[SevenNet-0+D3(BJ) (machine-learned potential)] magnesium beryllium phosphide MgBe2P2 (P-3m1), (11-20) slab, 10.9 Å thick film: surface energy = 1.31 J/m2